First-principles data

Crystal	Space group	Theory	Remark	Maximum zone-center phonon frequency (no LO-TO splitting) [1/cm]
ScHfGa4	F-43m	PET-OMAD-S (machine-learned potential)	without LO-TO splitting	302
tetragonal Mn2CrIr2CuGa2	P-4m2	MACE-MPA-0 (machine-learned potential)	without LO-TO splitting	239
trigonal Ta2Mo3C2N3	P3m1	MACE-MPA-0 (machine-learned potential)	without LO-TO splitting	562
rhombohedral cobalt tungsten fluoride CoWF6	R-3	CHGNet 0.3.0 (machine-learned potential)	without LO-TO splitting	729
trigonal SnAg3Au3In5 intermetallic	P3m1	PET-OMat-S (machine-learned potential)	without LO-TO splitting	174
orthorhombic Mn2Fe4CoNi5 intermetallic	Pmm2	MEAM (force field)	without LO-TO splitting	277
distorted-rutile NbO2	I4_1/a	CAM-B3LYP	without LO-TO splitting	874
hexagonal Cu6AlSn intermetallic	P-6m2	SevenNet-l3i5 (machine-learned potential)	without LO-TO splitting	265
tetragonal Nb5W4Co intermetallic	P4/mmm	SevenNet-l3i5 (machine-learned potential)	without LO-TO splitting	215
rhombohedral beryllium mercury zinc sulfide BeHgZn2S4	R3m	PET-OMAD-S (machine-learned potential)	without LO-TO splitting	593
hexagonal Sc2PBi	P6_3/mmc	PET-OMat-S (machine-learned potential)	without LO-TO splitting	321
tetragonal Ca4Rh2Au2CN	I4/mmm	MACE-MPA-0 (machine-learned potential)	without LO-TO splitting	786
rhombohedral ordered Cd0.6Hg0.4S0.2Se0.8	R3m	MACE-MPA-0 (machine-learned potential)	without LO-TO splitting	247
tetragonal RePd2Co intermetallic	I4/mmm	DFT-r2SCAN	without LO-TO splitting	275
trigonal manganese tantalum niobium oxide Mn4TaNbO9	P3c1	PET-OMat-S (machine-learned potential)	without LO-TO splitting	742
YZr2Rh4Zn	R-3m	PET-MAD-S 1.6 (machine-learned potential)	without LO-TO splitting	215